Computed values

crystal  space group  theory  remark  energy of mixing from CsPS3 and CsPO3 in the Immm structure [meV/atom]
CsPSO₂  Immm, No. 71  DFT (r2SCAN)  doubtful: the cell and its end members may not have kept one structure  82.92